Calculated properties

r²SCAN+rVV10 run on α-cristobalite SiO₂(101) with single silanols (one OH per surface Si) at 4.9 per nm², reaction O-H* + AlMe3 → O-AlMe2* + CH4 (first ligand exchange), 1.63 nm² slab cell finished: length of the new Al-O bond in the product = 1.75 Å
r²SCAN+rVV10 run on hydroxylated α-Al₂O₃(0001) surface (15.3 bridging OH nm⁻²), reaction O-AlMe2* + H2O → O-AlMe(OH)* + CH4 (co-reactant's ligand exchange; following O-H* + AlMe3 → O-AlMe2* + CH4; the grafted Al is bonded to one O and one OH of the surface), 1.37 nm² slab cell finished: length of the new Al-O bond in the product = 1.73 Å